Calculated properties

| compound | space group | theory | result |
|---|---|---|---|
| triclinic PbTe₂₃S₁₂O₈₄ | P1, no. 1 | r²SCAN+rVV10 | ρ_calc 4.69 g/cc; energy relative to competing phases 29 meV per atom; cohesive energy 4.03 eV/atom |
| cubic Li₃OF | Pm-3m, no. 221 | r2SCAN meta-GGA | V/N 8.6 Å³ per atom |